crystal	symmetry	system	method	remark	formation energy [eV/atom]
monoclinic YInGa4Al2N8	Pm	-	PBE	doubtful: it includes the strain energy of another functional's geometry	-0.78
tetragonal HfZrO4	I41/a	-	PW91	doubtful: it includes the strain energy of another functional's geometry	-3.55
triclinic HfSi2GeO8	P-1	-	PBEsol	-	-2.63
Hf3Ti2MoN6	Pm	-	PBEsol	-	-1.70
Mg2Zn2Cd2SSe5	P3m1	-	r2SCAN+rVV10	-	-0.99
tetragonal Hf2TiZrO8	P-42m	-	MACE-MPA-0 (machine-learned potential)	-	-3.51
TiV3Co8Sn4	Pm-3m	-	WC	doubtful: it includes the strain energy of another functional's geometry	-0.20
monoclinic Mg2CdZnS2O2	Pm	-	SevenNet-0 (machine-learned potential)	-	-1.41
rhombohedral MgGeTi2O6	R3	-	r²SCAN	doubtful: it includes the strain energy of another functional's geometry	-2.77
orthorhombic Ga5P2As3	Imm2	-	PET-OMAD-S+D3(BJ) (machine-learned potential)	-	-0.31
trigonal TaNbC	P3m1	-	MACE-MPA-0 (machine-learned potential)	-	-0.58
rhombohedral BiSbSeTe2	R3m	atomically thin sheet, 1L nanosheet	r2SCAN+D3(BJ)	doubtful: it includes the strain energy of another functional's geometry	-0.21